Simulation summary

Ru2TaIn (P4/mmm) by r2SCAN => volume-normalized absorption cross section of a small nanosphere in water (400–700 nm) 6.6 μm²/μm³, volume-normalized absorption cross section of a small nanosphere in water (700–1350 nm) 3.0 μm²/μm³